Relaxed structures from a DFT study of interstitial H near the interface of Al2O3 on cation-terminated In0.5Ga0.5As(001)

They can include metastable forms and reference structures, such as a clean host or a free molecule. Learned potentials proposed many of the starting structures, and made any amorphous part.

A periodic cell (Al58As48Ga28H3In28O98, net moment 1 μB), relaxed in r2SCAN:
263
Lattice="11.849 0 0 0 11.7451 0 0.4268 0.5867 31.418" pbc="T T T"
In 6.529 5.652 0.023
In 0.481 0.12 0.081
Ga 9.098 3.15 0.104
O 7.891 10.613 0.149
Ga 2.683 3.323 0.252
In 11.441 6.62 0.288
In 6.145 0.078 0.477
Ga 2.919 9.176 0.862
Ga 8.989 9.29 0.867
As 4.405 4.749 1.514
As 7.67 1.824 1.665
As 10.274 4.716 1.662
As 7.551 7.476 1.749
As 1.708 1.674 1.831
As 1.568 7.471 1.834
As 10.572 10.787 1.893
As 4.437 10.63 2.01
In 0.071 3.222 3.122
In 5.948 3.281 3.083
Ga 9.046 0.375 3.23
Ga 3.131 6.085 3.19
Ga 8.904 6.079 3.245
In 6.019 8.967 3.289
In 0.108 9.121 3.324
Ga 3.029 0.349 3.403
As 1.723 4.631 4.624
As 7.667 10.541 4.616
As 4.492 1.798 4.712
As 10.341 1.84 4.716
As 7.55 4.633 4.697
As 4.366 7.585 4.733
As 10.324 7.571 4.668
As 1.716 10.545 4.8
In 6.069 0.243 6.123
In 0.129 6.122 6.1
Ga 8.988 9.073 6.124
In 11.917 0.309 6.171
Ga 3.071 3.212 6.153
Ga 8.955 3.228 6.185
In 6.009 6.136 6.182
Ga 3.06 9.069 6.23
As 7.625 1.718 7.631
As 1.709 1.751 7.623
As 4.418 4.658 7.638
As 10.37 4.682 7.601
As 1.681 7.578 7.634
As 7.624 7.63 7.614
As 4.462 10.546 7.622
As 10.334 10.535 7.606
Ga 3.072 0.257 9.066
Ga 8.989 0.251 9.092
In 6.028 3.19 9.1
In 11.948 3.208 9.097
Ga 3.055 6.113 9.088
Ga 9.018 6.157 9.055
In 6.034 9.082 9.115
In 11.918 9.056 9.078
As 4.438 1.701 10.549
As 7.666 4.684 10.509
As 4.43 7.568 10.534
As 1.68 10.532 10.506
As 10.363 1.713 10.55
As 1.692 4.675 10.574
As 10.365 7.576 10.582
As 7.64 10.538 10.584
Ga 3.015 9.023 11.937
In 11.946 0.226 12.023
Ga 3.059 3.165 11.985
Ga 9.021 3.226 11.987
In 6.087 6.145 11.995
Ga 8.99 9.04 12.036
In 6.066 0.291 12.055
In 11.979 6.138 12.093
As 4.392 10.473 13.345
As 4.492 4.617 13.388
As 1.688 1.721 13.464
As 7.664 1.82 13.486
As 10.386 4.628 13.529
As 7.64 7.589 13.538
As 10.354 10.488 13.496
As 1.717 7.642 13.553
Ga 3.171 6.077 14.834
Ga 3.062 11.912 14.8
In 5.937 9.08 14.891
Ga 8.996 12.016 14.883
In 11.961 3.141 15.033
In 6.022 3.238 14.994
Ga 9.04 6.104 15.001
In 11.878 9.033 15.079
As 4.516 1.497 16.265
As 1.919 4.579 16.313
As 7.383 10.775 16.262
As 4.537 7.446 16.394
As 1.729 10.574 16.389
As 10.397 1.56 16.489
As 7.707 4.584 16.518
As 10.346 7.511 16.587
Ga 8.762 9.195 17.403
Ga 3.108 2.872 17.604
Ga 2.958 8.819 17.624
In 0.348 5.846 17.944
In 6.557 6.51 17.85
In 0.459 0.474 18.003
Ga 8.951 2.887 17.977
In 6.143 0.574 18.153
O 1.454 7.814 18.199
O 7.6 8.178 18.55
O 1.646 2.133 18.584
O 7.881 1.599 18.919
O 4.365 3.276 18.949
O 8.916 10.324 18.943
H 9.748 3.748 18.996
O 3.75 9.644 19.017
H 5.676 9.623 19.174
O 3.464 6.018 19.49
O 4.49 0.639 19.629
Al 0.869 8.285 19.736
O 0.776 4.663 19.783
Al 4.635 4.805 19.755
O 6.145 5.77 19.799
O 11.337 9.307 19.934
O 6.1 10.191 19.854
Al 7.756 9.267 19.983
O 11.722 11.764 19.959
Al 1.186 2.981 20.064
Al 10.222 10.736 20.068
Al 4.202 10.758 20.232
Al 4.412 2.223 20.582
Al 8.032 1.508 20.734
O 11.781 7.052 20.664
O 11.501 2.52 20.824
O 6.301 2.212 20.924
Al 3.152 6.831 20.948
O 2.228 8.312 20.872
O 9.592 0.499 21.084
O 2.633 2.907 21.092
O 9.249 9.502 21.236
Al 0.49 5.526 21.261
O 7.191 8.11 21.287
O 4.78 4.026 21.371
Al 6.197 6.658 21.36
O 8.594 3.112 21.512
Al 10.847 8.404 21.459
Al 11.46 0.855 21.614
O 3.221 10.599 21.779
Al 10.324 3.304 21.942
Al 6.73 3.7 21.928
O 7.371 11.948 21.93
O 2.168 5.679 21.968
O 4.564 6.94 21.985
O 4.328 1.157 22.178
O 10.952 4.95 22.229
O 1.262 0.909 22.405
Al 3.098 4.089 22.415
O 6.932 5.435 22.411
Al 2.124 9.245 22.392
O 12.134 9.087 22.537
Al 6.01 1.105 22.628
O 9.828 7.459 22.569
Al 8.366 8.53 22.6
Al 8.969 11.529 22.82
Al 2.883 12.074 22.842
O 10.845 11.41 22.961
O 11.028 2.327 23.252
O 6.537 2.709 23.379
Al 10.279 6.047 23.518
O 1.61 3.766 23.588
O 2.857 8.105 23.58
O 4.169 4.751 23.691
O 8.57 9.972 23.68
Al 1.066 2.071 23.79
Al 3.801 6.564 23.776
Al 11.829 10.277 23.836
O 8.857 1.186 23.965
O 7.573 7.703 23.965
O 1.821 10.364 24.023
Al 7.242 5.998 24.096
O 8.946 5.211 24.275
O 6.198 0.47 24.389
O 2.816 1.301 24.36
O 11.765 6.379 24.439
Al 7.347 1.794 24.624
Al 1.195 5.118 24.725
O 5.275 6.805 24.725
Al 10.327 1.712 24.92
Al 2.424 8.992 25.051
O 12.106 1.44 25.226
Al 5.031 4.662 25.246
O 2.641 5.957 25.237
Al 8.203 8.973 25.157
O 11.039 9.604 25.249
O 6.794 4.785 25.289
O 6.376 9.574 25.414
O 9.513 7.607 25.584
Al 8.545 4.161 25.735
Al 11.423 7.8 25.714
O 10.259 3.385 25.789
Al 3.703 1.477 25.892
Al 5.423 8.168 25.875
Al 6.088 11.247 25.876
O 4.63 3.039 25.972
O 7.855 2.536 26.082
O 1.268 8.345 26.186
O 3.749 8.768 26.172
O 9.764 0.524 26.287
O 1.054 4.312 26.306
O 4.581 11.821 26.55
O 8.613 9.737 26.732
Al 10.309 10.538 26.726
Al 0.753 1.068 26.848
O 4.537 5.376 26.907
Al 2.633 5.121 27.022
O 2.406 1.507 27.131
Al 11.437 3.69 27.105
O 11.171 6.58 27.058
Al 9.406 6.669 27.074
O 6.596 7.485 27.071
O 12.112 11.195 27.079
O 6.959 12.076 27.219
O 8.745 5.062 27.273
Al 8.475 1.295 27.39
Al 2.624 8.123 27.572
Al 4.869 3.682 27.743
O 11.558 2.086 27.871
O 1.939 6.481 27.969
Al 5.615 6.351 28.12
Al 7.645 8.852 28.06
O 3.114 3.828 28.215
O 10.844 9.463 28.222
O 4.187 7.59 28.382
O 6.074 9.726 28.449
Al 5.434 12.127 28.376
O 4.929 2.111 28.477
O 8.796 2.683 28.55
O 6.278 4.634 28.474
Al 12.136 6.226 28.461
O 8.881 7.481 28.481
Al 12.234 10.426 28.632
Al 8.019 4.238 28.737
O 11.778 4.514 28.696
O 1.985 9.542 28.674
Al 3.095 1.972 28.769
O 9.257 12.065 28.832
Al 10.591 1.414 29.245
O 3.729 11.918 29.158
Al 5.203 8.579 29.429
Al 10.01 8.49 29.477
O 8.454 9.518 29.539
O 6.195 7.129 29.738
O 11.453 7.201 29.689
O 11.771 11.781 29.73
Al 3.04 10.485 29.765
Al 8.094 11.176 29.81
O 6.537 12.043 29.846
O 1.726 2.141 29.919
Al 0.654 3.552 30.037
O 8.332 4.769 30.443
O 10.904 2.692 30.571
O 4.188 9.386 30.585
H 4.133 3.255 30.685
O 1.511 4.666 31.076
O 10.475 8.827 31.193
O 2.142 10.777 31.245

A periodic cell (Al58As48Ga28H3In28O98, charge -1), relaxed in r2SCAN:
263
Lattice="11.849 0 0 0 11.7451 0 0.4268 0.5867 31.418" pbc="T T T"
In 6.531 5.653 0.018
In 0.474 0.138 0.061
Ga 9.104 3.161 0.099
O 7.876 10.613 0.134
Ga 2.676 3.337 0.244
In 11.449 6.621 0.274
In 6.143 0.091 0.465
Ga 2.914 9.196 0.85
Ga 8.985 9.297 0.847
As 4.4 4.763 1.513
As 7.666 1.838 1.658
As 10.271 4.732 1.659
As 7.546 7.489 1.74
As 1.699 1.689 1.823
As 1.565 7.491 1.827
As 10.562 10.801 1.878
As 4.432 10.649 2.002
In 0.068 3.24 3.123
In 5.944 3.296 3.083
Ga 9.042 0.389 3.225
Ga 3.126 6.106 3.189
Ga 8.9 6.1 3.243
In 6.016 8.986 3.283
In 0.099 9.141 3.317
Ga 3.023 0.368 3.398
As 1.717 4.654 4.625
As 7.658 10.562 4.614
As 4.484 1.817 4.712
As 10.333 1.858 4.711
As 7.544 4.655 4.693
As 4.359 7.607 4.728
As 10.316 7.595 4.667
As 1.706 10.566 4.794
In 6.061 0.264 6.132
In 0.12 6.147 6.107
Ga 8.978 9.098 6.132
In 11.911 0.331 6.174
Ga 3.065 3.235 6.16
Ga 8.95 3.251 6.184
In 6 6.157 6.183
Ga 3.05 9.092 6.229
As 7.619 1.747 7.631
As 1.698 1.776 7.626
As 4.41 4.684 7.643
As 10.356 4.709 7.603
As 1.673 7.608 7.636
As 7.608 7.655 7.616
As 4.449 10.566 7.624
As 10.326 10.563 7.611
Ga 3.061 0.279 9.077
Ga 8.983 0.287 9.103
In 6.026 3.22 9.111
In 11.94 3.24 9.106
Ga 3.043 6.143 9.1
Ga 8.999 6.184 9.065
In 6.015 9.101 9.131
In 11.91 9.085 9.091
As 4.428 1.73 10.544
As 7.65 4.719 10.528
As 1.666 10.564 10.521
As 10.351 1.758 10.561
As 1.677 4.712 10.582
As 4.41 7.592 10.555
As 10.349 7.604 10.579
As 7.627 10.57 10.576
In 11.94 0.276 12.042
Ga 3.054 3.198 11.988
Ga 9.018 3.275 12.022
In 6.051 6.156 12.035
Ga 2.983 9.04 11.971
Ga 8.977 9.077 12.034
In 6.057 0.321 12.057
In 11.945 6.163 12.114
As 4.379 10.51 13.342
As 4.456 4.627 13.427
As 1.684 1.776 13.471
As 7.648 1.853 13.485
As 7.631 7.617 13.525
As 10.338 10.533 13.483
As 10.379 4.661 13.58
As 1.669 7.664 13.578
Ga 3.088 11.991 14.799
Ga 8.991 0.312 14.885
Ga 3.05 6.024 14.881
In 5.943 9.119 14.877
In 5.998 3.232 15.026
Ga 9.045 6.191 15.042
In 12.035 3.233 15.103
In 11.817 9.067 15.109
As 4.517 1.503 16.332
As 4.485 7.472 16.305
As 1.699 10.665 16.34
As 7.369 10.825 16.251
As 10.401 1.598 16.484
As 7.707 4.591 16.507
As 1.792 4.75 16.539
As 10.323 7.583 16.66
Ga 8.673 9.185 17.398
Ga 2.82 8.809 17.451
Ga 3.062 2.935 17.6
In 6.436 6.467 17.78
In 0.423 0.477 18.037
Ga 8.834 2.781 17.982
In 11.337 5.161 18.096
O 1.413 7.896 18.077
In 6.089 0.425 18.254
O 7.292 8.255 18.394
O 1.638 2.111 18.609
H 4.738 9.321 18.706
O 7.834 1.454 18.932
O 3.837 9.59 18.939
O 4.349 3.289 18.955
H 9.549 3.614 19.089
O 8.804 10.184 19.061
O 3.54 6.041 19.463
O 4.306 0.668 19.577
Al 0.815 8.158 19.63
Al 4.673 4.802 19.756
O 6.189 5.768 19.784
Al 7.375 9.335 19.815
O 0.84 4.594 19.861
O 11.283 9.189 19.864
O 6.019 10.449 19.89
O 11.714 11.648 19.972
Al 1.224 2.924 20.117
Al 10.184 10.627 20.106
Al 4.283 10.802 20.261
Al 4.396 2.203 20.565
Al 8.04 1.454 20.745
O 11.806 7.002 20.703
O 11.507 2.455 20.814
O 2.217 8.292 20.778
O 6.289 2.167 20.915
Al 3.187 6.841 20.909
O 9.617 0.499 21.083
O 2.674 2.875 21.137
O 7.243 8.188 21.211
Al 0.551 5.496 21.29
Al 6.255 6.689 21.327
O 4.816 4.02 21.369
O 8.593 3.087 21.501
Al 10.89 8.397 21.473
O 9.483 9.641 21.486
Al 11.466 0.794 21.585
O 3.214 10.562 21.726
Al 10.334 3.266 21.924
Al 6.736 3.682 21.9
O 4.613 6.981 21.947
O 2.242 5.694 21.978
O 7.409 11.943 21.969
O 4.35 1.062 22.16
O 10.98 4.91 22.214
Al 2.133 9.214 22.313
O 1.276 0.897 22.382
Al 3.141 4.087 22.418
O 6.969 5.438 22.369
O 9.829 7.425 22.54
O 0.328 9.094 22.534
Al 6.025 1.082 22.62
Al 8.424 8.59 22.571
Al 9.019 11.473 22.799
Al 2.879 12.025 22.846
O 10.89 11.46 23.025
O 11.055 2.363 23.268
O 6.546 2.703 23.362
Al 10.304 6.018 23.468
O 2.864 8.106 23.537
O 1.633 3.773 23.572
O 4.204 4.766 23.677
Al 3.813 6.57 23.73
O 8.547 9.987 23.741
Al 1.073 2.074 23.76
Al 11.869 10.288 23.83
O 7.569 7.707 23.9
O 8.888 1.174 23.951
Al 7.312 5.989 24.044
O 1.867 10.393 24.001
O 2.837 1.314 24.336
O 8.981 5.193 24.253
O 6.209 0.476 24.395
O 11.773 6.373 24.414
Al 7.381 1.786 24.591
Al 1.207 5.117 24.71
O 5.249 6.812 24.733
Al 10.353 1.7 24.891
Al 2.438 8.996 25.01
O 12.133 1.452 25.219
Al 5.054 4.722 25.237
O 2.653 5.953 25.224
Al 8.179 8.958 25.15
O 11.059 9.596 25.23
O 6.822 4.818 25.267
O 6.365 9.57 25.425
O 9.497 7.604 25.569
Al 8.561 4.156 25.72
Al 11.425 7.797 25.679
O 10.264 3.374 25.789
Al 3.72 1.503 25.867
Al 5.412 8.167 25.878
Al 6.098 11.253 25.87
O 4.635 3.079 25.96
O 7.854 2.535 26.065
O 1.278 8.344 26.145
O 3.745 8.79 26.155
O 9.78 0.522 26.283
O 1.058 4.323 26.297
O 4.596 11.849 26.547
O 8.616 9.729 26.726
Al 10.313 10.531 26.698
Al 0.769 1.074 26.835
O 4.548 5.4 26.912
Al 2.641 5.136 27.002
O 11.174 6.598 27.04
O 2.421 1.525 27.115
Al 11.445 3.689 27.089
Al 9.408 6.675 27.061
O 6.601 7.493 27.071
O 12.125 11.2 27.061
O 6.969 12.075 27.223
O 8.758 5.063 27.26
Al 8.485 1.295 27.368
Al 2.622 8.141 27.544
Al 4.875 3.699 27.726
O 11.577 2.093 27.867
O 1.944 6.497 27.951
Al 5.622 6.361 28.117
Al 7.654 8.854 28.052
O 3.119 3.847 28.204
O 10.849 9.472 28.211
Al 12.141 6.238 28.439
O 4.19 7.615 28.363
Al 5.434 12.152 28.36
O 4.934 2.134 28.471
O 8.828 2.687 28.535
O 6.294 4.64 28.462
O 8.888 7.479 28.477
O 6.093 9.73 28.462
Al 12.233 10.444 28.618
Al 8.035 4.24 28.72
O 11.779 4.526 28.68
O 1.984 9.556 28.659
Al 3.099 1.991 28.751
O 9.249 12.072 28.829
O 3.731 11.935 29.146
Al 10.573 1.438 29.224
Al 5.202 8.589 29.424
Al 10.019 8.497 29.465
O 8.465 9.52 29.534
O 6.18 7.129 29.742
O 11.464 7.209 29.675
Al 3.04 10.5 29.748
O 11.765 11.799 29.715
Al 8.081 11.178 29.79
O 6.53 12.06 29.837
O 1.736 2.16 29.91
Al 0.655 3.565 30.018
O 8.338 4.771 30.433
O 10.907 2.707 30.562
O 4.183 9.4 30.576
H 4.135 3.277 30.683
O 1.506 4.681 31.065
O 10.479 8.829 31.185
O 2.139 10.796 31.229

A periodic cell (Al58As48Ga28H3In28O98, charge -1), relaxed in r2SCAN:
263
Lattice="11.849 0 0 0 11.7451 0 0.4268 0.5867 31.418" pbc="T T T"
In 0.458 0.146 0.047
In 6.52 5.64 0.014
Ga 9.09 3.154 0.091
O 7.857 10.616 0.126
Ga 2.662 3.32 0.239
In 11.448 6.603 0.277
In 6.126 0.088 0.459
Ga 2.897 9.193 0.845
Ga 8.961 9.289 0.826
As 4.397 4.731 1.517
As 7.664 1.816 1.661
As 10.268 4.708 1.659
As 7.545 7.464 1.74
As 1.695 1.664 1.823
As 1.567 7.47 1.824
As 10.553 10.775 1.871
As 4.432 10.622 2.006
In 0.055 3.202 3.123
In 5.938 3.259 3.086
Ga 9.034 0.349 3.223
Ga 3.121 6.071 3.187
Ga 8.894 6.062 3.242
In 6.008 8.947 3.283
In 0.084 9.105 3.309
Ga 3.015 0.328 3.397
As 1.716 4.605 4.625
As 7.661 10.507 4.621
As 4.486 1.765 4.716
As 10.334 1.804 4.717
As 7.548 4.602 4.698
As 10.324 7.538 4.672
As 4.363 7.556 4.735
As 1.705 10.511 4.794
In 6.057 0.201 6.136
In 0.119 6.08 6.118
Ga 8.98 9.027 6.133
In 11.907 0.265 6.175
Ga 3.061 3.175 6.158
Ga 8.945 3.181 6.192
In 5.999 6.094 6.186
Ga 3.047 9.03 6.233
As 1.704 1.699 7.628
As 7.625 1.663 7.649
As 4.415 4.609 7.647
As 10.364 4.622 7.616
As 1.684 7.529 7.65
As 7.622 7.569 7.624
As 4.456 10.49 7.635
As 10.335 10.479 7.616
Ga 3.063 0.2 9.082
Ga 8.983 0.175 9.114
In 6.018 3.132 9.115
In 11.937 3.136 9.119
Ga 3.057 6.057 9.112
Ga 9.005 6.082 9.079
In 6.029 9.014 9.13
In 11.911 8.994 9.101
As 7.657 4.602 10.544
As 1.685 10.463 10.527
As 4.435 1.635 10.562
As 10.37 1.617 10.577
As 1.685 4.61 10.583
As 4.451 7.489 10.567
As 10.354 7.501 10.591
As 7.641 10.451 10.605
Ga 3.056 3.104 11.997
Ga 9.003 3.106 12.02
Ga 3.033 8.956 11.961
In 6.104 6.069 12.067
In 11.959 6.058 12.111
Ga 8.973 8.928 12.076
In 11.945 11.869 12.077
In 6.059 11.952 12.068
As 4.486 4.527 13.421
As 4.415 10.39 13.38
As 1.703 1.645 13.479
As 7.665 1.681 13.524
As 10.37 4.525 13.529
As 1.71 7.567 13.539
As 10.347 10.362 13.533
As 7.668 7.488 13.626
Ga 3.185 6.047 14.838
Ga 3.08 11.839 14.823
In 11.917 3.021 15.03
In 6.034 3.128 15.019
In 5.95 9.006 14.973
Ga 8.974 11.848 14.959
Ga 9.019 5.892 15.097
In 11.882 8.914 15.117
As 1.923 4.461 16.246
As 4.558 1.371 16.305
As 4.523 7.354 16.425
As 1.678 10.548 16.382
As 7.469 10.578 16.422
As 10.362 1.466 16.497
As 7.585 4.506 16.591
As 10.427 7.31 16.632
Ga 3.125 2.759 17.622
Ga 8.549 8.714 17.631
Ga 2.971 8.838 17.567
Ga 8.888 2.831 17.94
In 0.583 5.911 17.853
In 6.742 6.734 17.927
In 0.414 0.428 18.042
O 1.459 7.833 18.211
In 6.102 0.45 18.31
O 1.562 2.152 18.537
O 7.882 1.52 18.911
O 4.342 3.353 18.892
H 9.762 3.667 18.919
O 3.704 9.69 18.989
O 8.568 9.896 19.233
H 4.954 8.674 19.254
O 3.505 6.089 19.441
O 4.119 0.817 19.512
O 5.812 8.219 19.504
O 0.694 4.736 19.672
Al 4.686 4.871 19.678
Al 0.83 8.352 19.726
O 6.268 5.67 19.778
O 11.194 9.248 19.818
Al 1.137 3.04 19.998
O 5.931 10.817 20.021
O 11.64 11.669 19.961
Al 7.02 9.457 20.067
Al 10.052 10.643 20.124
Al 4.112 10.921 20.153
Al 4.334 2.303 20.529
Al 8.02 1.542 20.738
O 11.806 7.12 20.689
O 11.478 2.539 20.773
O 2.223 8.385 20.833
O 6.265 2.241 20.857
Al 3.163 6.906 20.893
O 2.572 3.022 21.031
O 9.582 0.55 21.051
Al 0.492 5.576 21.204
Al 6.199 6.852 21.188
O 4.751 4.078 21.313
O 8.577 3.177 21.443
O 7.296 8.298 21.393
Al 10.875 8.485 21.501
Al 11.441 0.857 21.554
O 9.548 9.763 21.619
O 3.177 10.69 21.739
Al 6.686 3.816 21.824
Al 10.303 3.344 21.893
O 2.168 5.737 21.883
O 4.571 7.031 21.934
O 7.403 12.038 21.985
O 4.301 1.248 22.128
O 10.959 4.988 22.156
O 6.908 5.574 22.317
O 1.249 0.993 22.351
Al 3.096 4.171 22.36
Al 2.148 9.322 22.362
O 0.332 9.209 22.5
Al 5.992 1.194 22.56
O 9.858 7.498 22.576
Al 8.47 8.666 22.678
Al 9.009 11.537 22.818
Al 2.867 12.161 22.798
O 10.883 11.579 23.055
O 11.029 2.462 23.247
O 6.534 2.811 23.293
Al 10.307 6.061 23.464
O 1.623 3.843 23.551
O 4.172 4.842 23.634
O 2.859 8.169 23.555
Al 1.035 2.156 23.737
Al 3.839 6.651 23.707
O 8.539 10.082 23.82
Al 11.852 10.369 23.832
O 8.863 1.267 23.935
Al 7.274 6.063 24
O 7.607 7.773 23.994
O 1.838 10.433 24.035
O 8.962 5.248 24.22
O 2.806 1.376 24.321
O 6.157 0.587 24.361
O 11.77 6.416 24.415
Al 7.346 1.89 24.54
Al 1.212 5.172 24.705
O 5.26 6.882 24.719
Al 10.332 1.764 24.869
Al 2.421 9.045 25.035
O 12.113 1.526 25.201
Al 5.03 4.77 25.201
O 6.8 4.87 25.223
O 2.658 6.002 25.228
Al 8.173 9.023 25.212
O 11.058 9.649 25.227
O 6.353 9.647 25.448
O 9.521 7.67 25.616
Al 8.537 4.218 25.692
Al 11.418 7.843 25.697
Al 3.699 1.554 25.844
O 10.245 3.434 25.78
Al 6.077 11.341 25.827
O 4.614 3.13 25.932
Al 5.416 8.227 25.878
O 7.827 2.594 26.04
O 1.27 8.38 26.171
O 3.741 8.829 26.167
O 9.768 0.568 26.259
O 1.057 4.364 26.288
O 4.576 11.902 26.53
Al 10.31 10.58 26.699
Al 0.756 1.125 26.811
O 8.617 9.78 26.776
O 4.551 5.444 26.895
Al 2.643 5.177 26.989
O 11.182 6.605 27.042
O 2.408 1.568 27.102
Al 11.437 3.735 27.074
Al 9.418 6.703 27.074
O 6.602 7.546 27.077
O 12.113 11.252 27.054
O 8.734 5.104 27.246
O 6.949 12.126 27.201
Al 8.469 1.337 27.334
Al 2.628 8.173 27.553
Al 4.871 3.742 27.7
O 11.565 2.134 27.853
O 1.956 6.528 27.959
Al 5.623 6.397 28.107
Al 7.671 8.876 28.086
O 3.118 3.888 28.194
O 10.869 9.491 28.206
Al 5.432 12.205 28.345
Al 12.154 6.259 28.436
O 4.199 7.652 28.369
O 4.926 2.178 28.45
O 8.825 2.715 28.514
O 6.288 4.673 28.451
O 8.9 7.496 28.499
O 6.131 9.759 28.525
Al 0.393 10.478 28.602
Al 3.094 2.031 28.736
Al 8.026 4.264 28.703
O 11.78 4.551 28.679
O 1.993 9.599 28.655
O 9.235 12.094 28.803
O 3.736 11.972 29.142
Al 10.556 1.465 29.197
Al 5.212 8.609 29.442
Al 10.046 8.516 29.468
O 8.504 9.543 29.556
O 6.18 7.14 29.75
O 11.486 7.229 29.678
Al 3.05 10.535 29.747
O 11.753 11.826 29.704
Al 8.069 11.197 29.772
O 6.532 12.112 29.826
O 1.732 2.181 29.901
Al 0.643 3.578 30.01
O 8.325 4.769 30.429
O 10.894 2.718 30.551
O 4.179 9.422 30.58
H 4.124 3.268 30.677
O 1.493 4.679 31.078
O 10.485 8.818 31.201
O 2.139 10.814 31.228
